Computed values

regular Si-O bond near the interface of HfO2/SiO2 on Si(110), 1.0 Å into the amorphous SiO2 from interface 1, the upper (110) face of Si against SiO2, total charge 0, reaction: among the atoms of Si-O + H2O, a step that breaks O-H and forms O-H, O-Hf and Si-O / r²SCAN (remark: one path at one site in one model; may include a change elsewhere in the stack; not checked against measurements) / reaction energy (final less initial state) 0.34 eV
Ga DB (3 N back-bonds) with Ge on the Ga site, SiO2 on polar Al0.25Ga0.75N, near-interface, 0.6 Å into the Al0.25Ga0.75N from interface 1, the metal face, (0001), of Al0.25Ga0.75N against SiO2 / TASK (remark: one site in one model; a metastable level in HSE06; includes a wider rearrangement of the stack; the carrier is trapped on other atoms nearby; the same calculation in HSE06 missed its lab check) / transition level above valence band of Al0.25Ga0.75N (0/-1) 3.48 eV
AlMe2(OiPr) adsorbed on chlorinated monoclinic HfO2(-111), with 2.3 terminal Cl and 6.9 bridging Cl per nm², coverage 0.76 per nm², intact / r2SCAN+rVV10 / net Bader charge on the adsorbate 0.03 e / vacuum level shift on adsorption 0.16 eV
tetragonal strontium titanate, palladium at the titanium position (PdTi), charge -2, spin 1, about Ci symmetry, nucleus: O with 1 Ti at 1.80 Å, 1 Pd at 2.12 Å and 4 Sr at 2.64 to 2.89 Å, 2.12 Å from the atom with the most spin, mean of 6 alike / PBEsol on HSE06 geometries (remark: some of the distortion may be the host's own) / isotropic ¹⁷O hyperfine coupling a -40.0 MHz / axial ¹⁷O hyperfine coupling b (A∥ = a + 2b) -7.49 MHz / quadrupole coupling eQVzz/h of ¹⁷O -2.06 MHz / net spin on the atom (in its Voronoi cell) 0.095 electrons
C_Si near the SiO2/4H-SiC polar-face interfaces (model 3), 4.1 Å into the amorphous SiO2 from interface 1, the Si face, (0001), of 4H-SiC against SiO2, at a site bonded to 4 O / HSE06 (remark: one site in one model; this method missed its lab check) / isotropic O-17 hyperfine coupling of the atom with the most spin (charge state +1) -38.1 MHz
cobalt interstitial in amorphous Na2Si2O5, charge +2, mean over cells / PBEsol on r2SCAN geometries (remark: not checked against measurements; a learned potential made the glass; a lower path may be missing) / barrier to migrate 10 Å from its lowest site 2.06 eV
H2O(a) + Cl(a) → HCl(a) + OH(a) on Ni2Al3(10-11) (Al-terminated) / rev-vdW-DF2 / O-H distance in the transition state (breaking bond) 2.55 Å / H-Cl distance in the transition state (forming bond) 1.30 Å / magnitude of the transition state's imaginary frequency (rigid slab) 209 cm-1 / net Bader charge on the adsorbate in the transition state -0.99 e / zero-point correction to the forward barrier -0.11 eV
the reaction H2* → 2 H* on Ru(10-15) precovered with 2.4 Me-amd per nm², 1.69 nm² cell, Me-amd: N,N'-dimethylacetamidinate / rev-vdW-DF2 (remark: this method missed its lab check on clean surfaces' barriers) / reverse activation barrier from the separately adsorbed products 1.03 eV
parallel-stacked bilayer MoSi2N4 (AbBcBbA BcCaCcB), at +2% biaxial strain, sites lettered from the bottom, anions in capitals / rev-vdW-DF2 (remark: not checked against measurements) / interlayer spacing between the facing atomic planes 2.987 Å / electrostatic potential step (vacuum above minus below) 169.4 mV / interlayer shear mode of rigid layers 18.8 cm-1 / interlayer breathing mode of rigid layers 32.7 cm-1 / mean electrostatic potential at the upper layer's atoms minus the lower's 165.8 mV
C diffusion along the coincidence interface between Rh (111) and the Ta-terminated (0001) face of WC-type TaN, matched at 16:13 surface cells, rotated by 13.9°, TaN strained by 1.5% and 1.5% / PBEsol (remark: the same calculation in r2SCAN missed its lab check; an idealized interface) / energy of the interstitial C above the most stable state of C there 0.00 eV
neodymium-doped tetragonal HfO2 (space group P42/nmc) with Nd on 6.25% of its cation sites and compensating vacancies on 1.56% of its O sites, clamped to the polar phase's (001) plane at 0% biaxial strain, in its own lowest orientation, one quasi-random Hf30Nd2O63 cell / r2SCAN+rVV10 (remark: not checked against measurements; the tetragonal cell is distorted, and is tetragonal only on average) / shortest edge of the pseudocubic cell 5.041 Å / middle edge of the pseudocubic cell 5.104 Å / longest edge of the pseudocubic cell 5.258 Å
the reaction SiCl4* → SiCl3* + Cl* on Ni/Si-terminated NiSi(111) precovered with 1.9 Me-amd per nm², 1.54 nm² cell, Me-amd: N,N'-dimethylacetamidinate / RPBE//rev-vdW-DF2 (remark: the search may have missed a lower arrangement of the layer; the saddle is mainly another motion than the bond's breaking; the clean surface's cell may differ in width) / energy of the transition state less that on the clean surface, both relative to the gas 0.14 eV
the reaction POF3* → PF3* + O* on Rh(100) / RPBE//rev-vdW-DF2 / energy of the transition state relative to the gas-phase reactant 0.34 eV
amorphous SiO2 with 4.1 F per nm², C atom (bonded to 2 H, O and C; one of 3 alike) of intact adsorbed (3-aminopropyl)triethoxysilane, coverage 0.69 per nm² / r2SCAN on r2SCAN+rVV10 geometries (remark: one small patch, and a learned potential made the glass; the surface is metastable, as it has a lower form) / Bader charge of C (ground state) 0.47 e / Bader charge of C (with the core hole, counting its charge) -0.57 e / adsorbate's gain of Bader electrons with the core hole (which overstates the charge transfer) 0.05 / range of the initial-state C 1s shifts over the like atoms (highest less lowest) 0.10 eV
self-trapped holes (a peroxide at charge +2) in amorphous In-Zn oxide (In:Zn = 5:1), on atoms within a few Å of an O site at the top of the valence band, originally bonded to Zn at 1.94 Å, In at 2.08 Å, In at 2.11 Å, Zn at 2.18 Å, Fermi level at the conduction band minimum, against the perfect film / DD-PBE0 (remark: a learned potential made the glass; not checked against measurements, and a related check on crystals missed; one site in one model) / formation energy (charge +2) 1.29 eV
inward hopping of P at the Si termination of NbSi2(10-12), 1.0 P atoms/nm², from its most stable site on the surface to that up to 2.15 Å deep / r2SCAN+rVV10 + harmonic transition-state theory on rescaled rev-vdW-DF2 geometries and vibrations (remark: not checked against measurements; the saddle leads to a state with a displaced host atom) / log10 of the rate constant in s⁻¹ (200 °C) -27.9 / log10 of the rate constant in s⁻¹ (300 °C) -20.8 / log10 of the rate constant in s⁻¹ (400 °C) -15.9
hexagonal gallium nitride, calcium-cadmium pair (CaGa–CdGa), charge -1, spin 1/2, about Cs symmetry / PBEsol on HSE06 geometries / net spin on all the Ca atoms 0.03 electrons / net spin on all the Cd atoms 0.03 electrons / net spin on all the Ga atoms 0.00 electrons / net spin on all the N atoms 0.94 electrons
dinickel silicide (Pnma, no. 62), zinc at the silicon position (ZnSi) / r²SCAN (remark: not checked against measurements) / solution energy (against bulk Zn and bulk Si) 0.81 eV
gaseous MnI(CO)2, name: dicarbonyliodomanganese / binary-encounter-Bethe (BEB) theory on G0W0 levels//ωB97X-D3(BJ) (remark: not checked against measurements) / total electron-impact ionization cross section at 8 eV 0.0635 Å² / total electron-impact ionization cross section at 10 eV 0.704 Å² / total electron-impact ionization cross section at 12 eV 2.07 Å² / total electron-impact ionization cross section at 15 eV 3.97 Å² / total electron-impact ionization cross section at 20 eV 6.81 Å² / total electron-impact ionization cross section at 30 eV 11.2 Å²
a-InGaZnO (In:Ga:Zn = 2:3:1), Ga atom (bonded to 4 O; 2.34 Å from the defect) at interstitial H (charge -1; as H on metal; nearest metals In at 1.8 Å, Zn at 1.9 Å, Ga at 2.3 Å, In at 2.6 Å and In at 3.5 Å) / LAK on r2SCAN geometries (remark: such values missed their lab check; a learned potential made the glass; usually not the lowest form at this charge; includes a lasting rearrangement of the glass) / quadrupole coupling C_Q of ⁷¹Ga 19.5 MHz
a-SiC:H (42 at.% H, Si40C44H60), reaction Si-Si + HBr → Si-Br + H-Si of one molecule with one Si-Si bond, at one 2.39 Å bond picked as typical, with the attacked Si bonded to 1 H, 2 C and 1 Si, and the leaving Si to 2 C and 2 Si at angles of 95°, 115° and 130° to the bond / r2SCAN+rVV10 (remark: the glass is a bond-switching model; the highest of 2 saddles) / zero-point correction to the transition-state energy (relative to the free gas and the empty glass) -0.02 eV
pentatitanium trisilicide (P6_3/mcm, no. 193), fluorine interstitial migration, at the highest saddle for diffusion in three dimensions, F next to 2 Si and 3 Ti / r²SCAN (remark: rough, from a coarse k-mesh) / relaxation volume 9.8 Å³
reaction SiH3CH3* → CH3* + SiH3* on Si-terminated MnP-type RhSi(011) (axes b < a < c) precovered with 8.8 Cl per nm², 1.58 nm² cell / rev-vdW-DF2 (remark: this method missed its lab check on clean surfaces' barriers; the saddle has no imaginary mode on a rigid slab) / reverse activation barrier from the separately adsorbed products 1.26 eV / energy of the transition state relative to the gas-phase reactant 0.53 eV
gaseous GaMe(vinyl), name: methyl(vinyl)gallium / binary-encounter-Bethe (BEB) theory on G0W0 levels//ωB97X-D3(BJ) (remark: not checked against measurements) / electron energy at the peak of the ionization cross section 70 eV
interstitial C near the interface of Al2O3 on 4H-SiC(0001), 3.6 Å into the 4H-SiC from interface 2, the C face, (000-1), of 4H-SiC against Al2O3, bonded to 1 C + 3 Si at charge +2, bonded to 1 C + 3 Si at charge -2 / HSE06 (remark: one site in one model) / net spin moment (charge state +2) 0.00 μB / length of the C atom's shortest bond, to C (charge state +2) 1.283 Å / intrinsic atomic orbital (IAO) charge of the C atom (charge state +2) -0.58 e
hydrogen at an interstitial site near the junction of orthorhombic-phase Hf0.5Zr0.5O2(100) and amorphous SiO2, 1.8 Å into the amorphous SiO2 from interface 1, bonded to 1 O at charge +1, bonded to 1 Si at charge -1 / HSE06 (remark: one site in one model; a metastable level; the H stays a proton, with its electrons on the stack's own atoms; this method missed its lab check) / transition level above valence band of orthorhombic Hf0.5Zr0.5O2 (+1/0) 5.05 eV / transition level below conduction band of orthorhombic Hf0.5Zr0.5O2 (+1/0) 0.51 eV / transition level above valence band of amorphous SiO2 (+1/0) 5.57 eV / transition level below conduction band of amorphous SiO2 (+1/0) 1.90 eV / transition level above valence band of orthorhombic Hf0.5Zr0.5O2 (0/-1) 2.34 eV / transition level below conduction band of orthorhombic Hf0.5Zr0.5O2 (0/-1) 3.23 eV
monoclinic ZrO2 (P21/c), W on Zr's site, charge -1, spin 3/2, about C1 symmetry, nucleus: Zr with 7 O at 2.05 to 2.27 Å, 3.18 Å from the atom with the most spin / r2SCAN on HSE06 geometries / net spin on the atom (in its Voronoi cell) 0.012 electrons
TaC (Fm-3m) / PBEsol + non-self-consistent spin-orbit coupling on rescaled r2SCAN geometries (remark: not checked against measurements) / bulk ballistic conductance per area at 300 K (along [011]) 1.08 ×10¹⁵ S/m²
HF-modified H-Si(110) (originally one H on each top Si, 3.2 HF/nm² added), recoil ejection of H from the surface, kick along the outward normal to the H atom, which has 1 H-Si bond to the surface and lies 0.03 Å below the highest atom, 1.25 nm² cell at 0 K / r²SCAN (remark: Bader's method divides the host's own bonds unreliably) / mean Bader charge of the Si bonded to it (before the kick) 2.02 e
amorphous ternary oxide containing gallium and zinc in a mole ratio of 2 to 1, O atom (bonded to 1 Ga and 3 Zn; 3.45 Å from the defect) at an O vacancy with one H 3.0 Å away (charge -1; as H on metal; the missing O was bonded to 2 Ga and 2 Zn; the metals nearest to the vacant site are Ga at 1.1 Å, Ga at 1.7 Å, Zn at 2.5 Å, Ga at 3.2 Å and Zn at 3.4 Å) / r²SCAN (remark: not checked against measurements; a learned potential made the glass; metals trap two of the electrons; includes a lasting rearrangement of the glass; without the cell's charged background, about 0.2 eV higher per unit of positive charge; with the core hole its sign may differ) / initial-state O 1s binding-energy shift (relative to its element's mean in the defect-free film) -0.40 eV / initial-state O 1s binding-energy shift (relative to the same atom without the defect) 0.33 eV
amorphous ternary oxide containing indium and gallium in a mole ratio of 2 to 1, In atom (bonded to 6 O at 2.11 to 2.27 Å), defect-free, quenched sample 7 / r2SCAN with semicore states (remark: such values missed their lab check, which had only other elements; a learned potential made the glass) / quadrupole coupling C_Q of ¹¹⁵In -150 MHz
AlN(10-10) passivated with one NH2 group per top-layer Al and one H atom per top-layer N, reaction N-AlMeCl* + NH2 → N-AlCl(NH2)* + Me (ligand's substitution by a radical; following N-H* + AlMe2Cl → N-AlMeCl* + CH4; the grafted Al is bonded to one N and one NH2 of the surface), 0.93 nm² cell / r2SCAN+rVV10 / length of the new Al-N bond in the product 1.85 Å